DFT results

## YCo2In (Pmma), Al dopant on an In site, 1 in 8
r²SCAN results
N(E) within ~0.4 eV of EF: 0.700 states/eV per atom
DOS spin polarization near EF: -33.58 %
net μ_spin per cell: 25.93 μB
largest atomic spin magnetic moment: 1.898 μB

## NiCu3 (P4/mmm), neutral antisite Ni on the Cu sublattice (next to 12 Cu), 32-atom cell
PBEsol results
N(E) within ~0.4 eV of EF: 0.826 states/eV per atom

## SrRu4Sb12 (Im-3)
optB88-vdW results
N(E) within ~0.4 eV of EF: 0.663 states/eV per atom

## CsCl-type NiMn, Bi dopant on a Ni site, 1 in 16
BEEF-vdW results
N(E) within ~0.4 eV of EF: 0.728 states/eV per atom
DOS spin polarization near EF: -46.41 %
net μ_spin per cell: 68.98 μB
largest atomic spin magnetic moment: 3.616 μB

## ThSi2-type YSi2 (I41/amd), Mg dopant on a Si site, 1 in 20
PBEsol results
N(E) within ~0.4 eV of EF: 0.417 states/eV per atom

## LuNiGa2 (Cmcm)
r²SCAN results
N(E) within ~0.4 eV of EF: 0.358 states/eV per atom
Hill shear modulus: 65.16 GPa
VRH Young's modulus: 163.6 GPa
polycrystalline Poisson's ratio ν (Hill average): 0.256
longitudinal sound velocity vl (polycrystalline): 4.560 km/s
isotropic aggregate VS: 2.613 km/s

## LaCo (R-3m)
WC results
N(E) within ~0.4 eV of EF: 1.556 states/eV per atom

## ZrCuAl(11-20) (P-6m2), 4.2 Å film
PBEsol results
N(E) within ~0.4 eV of EF: 1.106 states/eV per atom